Computed values

We ran r2SCAN on LuMg3Rh4 [R-3m] and found that its worst-axis ρ0λ is 11.7 ×10⁻¹⁶ Ω m².

When Fe2Sc3Ge3 [Cmcm] is calculated with r2SCAN, the worst-axis ρ0λ is 141 ×10⁻¹⁶ Ω m².

We ran r2SCAN on Ga4Pd11Mg9 [Cmmm] and found that its worst-axis ρ0λ is 17.9 ×10⁻¹⁶ Ω m².

We ran r²SCAN+rVV10 on InMn2Tl2Se6 [C2/m] and found that its worst-axis ρ0λ is 95.7 ×10⁻¹⁶ Ω m² and its spin polarization of the current is 94 %.